Ta2CS [R-3m, no. 166], (11-20) surface, 8.1 Å thin film by DFT (PBE) (remark: doubtful: it includes the strain energy of another functional's geometry) → γ_surf 2.0 J/m²